Calculated properties

ordered Fe2Si1.5Ge1.5 (C222) (+1.5% uniaxial deformation along [001], cell otherwise fixed) was studied in PBEsol, where its total energy per atom referenced to zero strain equals 2.428 meV atom⁻¹ and its uniaxial tensile stress (negative in compression) equals 4.211 GPa.

SiO2 (P6_322) (-3% axial strain in the [1-100] direction) was studied in TM (remark: doubtful: the cells may differ in a second way, such as a distortion that only some of them made, so their differences needn't come from the stated change), where its computed Eg equals 5.49 eV. As measured, unstrained SiO2 (phase not stated) has a band gap of 9.0 eV (300 K).

Within PBEsol, SnMoSSe3 (Pm) (remark: doubtful: the average over energy may be far from the value at the Fermi level itself, and can even change the other way) is found to have a N(E) within ~0.2 eV of EF of 0.348 states/eV per atom.

Zr2Te (Cmcm) (biaxially strained by +1.5% in the (010) plane) was studied in r2SCAN, where its distance from zirconium to the furthest atom in its first coordination sphere equals 3.241 angstrom and its ε⊥ (normal to the (010) plane) equals -1.124 %.